* HfNbCSn (11-20) [P-3m1], 4.9-Å-thick slab: r²SCAN+SOC work function φ 3.56 eV
* BaAg2Al2 (100) [P4/nmm], 6.9-Å-thick slab: HSE theoretical band-gap energy 0.00 eV
* Sc3Cu4Si4 [C2/m], Al substituting for Si (3-fold site), site fraction 1/12: DFT-LDA average DOS within approximately ±0.4 eV of the Fermi level 0.319 states/eV per atom
* ordered In0.25Ga0.25Al0.5P [I-4], neutral P vacancy defect, 32-atom host supercell: HSE theoretical energy of the lowest unoccupied state relative to the highest occupied state 0.000 eV